compound, space group, theory, result
CeCl6K2, No. 12, r2SCAN+rVV10 shifted to the HSE06 gap, refractive index at 589 nm for light polarized along b 1.81; principal refractive index at 589 nm (14° from a) 1.82; principal index of refraction at λ = 589 nm with vibration direction 49° from c 1.82
CsFPbSe, No. 166, r2SCAN+rVV10 shifted to the HSE06 gap, "RI at 589 nm (polarization ⊥ c) 2.92; n (E ∥ c, λ = 589 nm) 2.24"